First-principles data

PBEsol run on tetragonal Hf2Pt3 [I4/mmm] finished: average volume per atom = 17 Å^3/atom
r2SCAN run on monoclinic MgZn3S2Te2 [C2], uniaxial [100] strain of -1.6% (remark: without LO-TO splitting) finished: highest-frequency Γ mode without LO–TO splitting = 350 1/cm